{"compound": "monoclinic HfO2(001) between Ti3AlC(001) electrodes", "system": "Al on Ti's site (in the electrode's outer plane; nearest its centre are Al at 0.0 Å, O at 1.8 Å and C at 2.1 Å) in a stack", "method": "PBEsol on r²SCAN geometries", "remark": "atoms' shifts narrowly missed their lab check; one small model of the interface; the stack's own moments are left out", "defect-induced ΔE_B(Ti 2p) (initial state, averaged over 2 atoms 2.9 Å from the defect center) [eV]": 0.01, "defect-induced Al 2p core-level binding-energy shift without final-state effects, for an individual atom 3.0 Å from the defect centre [eV]": -0.03, "defect-induced Hf 4f core-level binding-energy shift without final-state effects, for an individual atom 3.3 Å from the defect centre [eV]": 0.02, "defect-induced Hf 4f core-level binding-energy shift without final-state effects, for an individual atom 3.4 Å from the defect centre [eV]": 0.05, "defect-induced O 1s core-level binding-energy shift without final-state effects, for an individual atom 3.5 Å from the defect centre [eV]": 0.04, "defect-induced Ti 2p core-level binding-energy shift without final-state effects, for an individual atom 3.8 Å from the defect centre [eV]": -0.03}
{"compound": "orthorhombic Hf0.5Zr0.5O2 thin film between (111)-oriented TiN electrodes, with 5.6 additional oxygen atoms per square nanometer", "system": "Ti vacancy (2.3 Å into the electrode from the electrode's outer plane that the polarization points towards; nearest its centre are N at 2.2 Å, N at 2.2 Å and N at 2.2 Å) in a stack", "method": "PBEsol on r²SCAN geometries", "remark": "atoms' shifts narrowly missed their lab check; one small model of the interface; the oxide has a head-to-head domain wall", "defect-induced ΔE_B(Ti 2p) (initial state, averaged over 4 atoms 3.0 Å from the defect center) [eV]": 0.04}